First-principles data

crystal & symmetry & theory & result \\
\hline
ordered Sr₁.₅Ca₁.₅Au₂ & Amm2 & DFT-r2SCAN & optical dielectric constant (real part, 633 nm) -10; ε″(633 nm) 9.8 \\
Sc₄CuAgGa₂ & R3̄m & DFT-r2SCAN & unscreened free-carrier plasma energy ħω_p 3.36 eV; lowest-energy plasmon 13.29 eV; fraction of incident sunlight absorbed by an opaque specimen 50 %; visible light transmittance of a 10 nm film 31 %; spectral width of the hyperbolic regime 0.00 eV; average interband contribution to Im(ε) in the 800–2500 nm range 26 \\
ZnIn2S4 & P2/m & r2SCAN+rVV10 & effective mass of holes along c* 0.36 mₑ; effective hole mass parallel to b 3.2 mₑ; m_h* along a 4.2 mₑ \\
TaAl₅ & P6₃22 & DFT-r2SCAN & ε_2 at 3 eV excluding the intraband (Drude) term 27; ε_2 at 5 eV excluding the intraband (Drude) term 13 \\